{"formula": "monoclinic CsKLi2O2", "sg": "Cm, monoclinic", "case": "constrained to the CsKIn2O2 lattice", "xc": "HSE06", "remark": "without LO-TO splitting", "highest Γ-point phonon frequency [cm⁻¹]": 562}
{"formula": "monoclinic ReMo2S5Te", "sg": "Cm, monoclinic", "xc": "r2SCAN+D3(BJ)", "remark": "doubtful: the cell and its end members may not have kept one structure", "mixing energy relative to Mo3S5Te and Re3S5Te in the Cm structure [meV/atom]": 9.733}
{"formula": "tetragonal Mg2CdZnS4", "sg": "I-42m, tetragonal", "xc": "HSE06", "theoretical E_gap [eV]": 3.44}
{"formula": "rhombohedral Ca2Zn3SSe4", "sg": "R3m, rhombohedral", "xc": "r2SCAN", "harmonic average of the effective mass of holes over crystal directions [m0]": 0.510}